Ho2Ru2O7 (Fd-3m) by r²SCAN shifted to the HSE06 gap (remark: 4f levels left out) -> refractive index at long wavelengths 2.57, electronic permittivity 6.60, refractive index at 589 nm 2.88, onset of direct absorption at 1 per μm 1.86 eV, calculated onset above band gap 0.29 eV, onset of direct absorption at 10 per μm 2.04 eV
Ni8Ir2Zn (C2/m) by HSE06 hybrid DFT -> calculated band gap 0.00 eV